Simulation summary

monoclinic Bi2Sc6PS3 (space group C2/m) was studied in DFT (r2SCAN), where its mean separation ⟨d⟩ between bismuth and its 6 closest neighbors equals 2.908 Å. monoclinic BiY3S4Se2 (space group Pm) was studied in r2SCAN+D3(BJ), where its mean separation ⟨d⟩ between bismuth and its 6 closest neighbors equals 2.900 Å and its mean separation ⟨d⟩ between yttrium and its 6 closest neighbors equals 2.818 Å.